First-principles data

BaScIr6Si4 [P6/mmm] / DFT-PBEsol / density 12.25 g/cm³ / mean distance to the nearest neighbour 2.544 Å / lattice constant a 5.574 Å / lattice constant c 7.296 Å / mean distance from the Sc site to its 20 nearest neighbours 3.312 Å
CaZrPd4P4 [C2/m] / SevenNet-0 (machine-learned potential) (remark: doubtful: it relaxed to a cell whose proportions differ from the given one's by over 8%) / lowest optical phonon at the zone centre (negative if imaginary) 46.35 cm⁻¹